| crystal | symmetry | system | functional | E<sub>vac</sub> − E<sub>CBM</sub> [eV] |
|---|---|---|---|---|
| rhombohedral ScCsS<sub>2</sub>(11-20) surface | #160 | 13.4 Å film | MGGAC | 1.57 |
| tetragonal AuCuRb<sub>2</sub>Cl<sub>6</sub>(100) surface | #139 | 7.0 Å film | PBEsol | 5.10 |
| monoclinic TiRb<sub>2</sub>Br<sub>4</sub>I<sub>2</sub>(110) surface | #12 | 12.4 Å film | SCAN+rVV10 | 4.58 |
| Cu2CdSiS2Se2 | Fmm2 | (110) surface, 8.3 Å film | HSE06 | 4.90 |